Computed values

Formula & System & Functional & Isotropic ¹⁷O hyperfine constant A_iso [MHz] & Anisotropic part b of the ¹⁷O hyperfine interaction (A∥ = a_iso + 2b) [MHz] & eQV_zz/h at the ¹⁷O nucleus [MHz] & Nuclear quadrupole coupling asymmetry η & Voronoi spin population of the atom [electrons] \\
\hline
α-quartz silica & Si-site Nb, charge 0, spin 1/2, about C2 symmetry, nucleus: O with 2 Si at 1.61 Å, 4.26 Å from the atom with the most spin, mean of 2 alike & HSE06 & -0.53 & -0.14 & -5.04 & 0.36 & 0.000 \\